Simulation summary

## HfS2, two-dimensional crystal
r²SCAN results
hole mass (harmonic mean over directions): 0.269 m_e

## Al2InN6Sc3 (Amm2)
r²SCAN results
hole mass (harmonic mean over directions): 0.438 m_e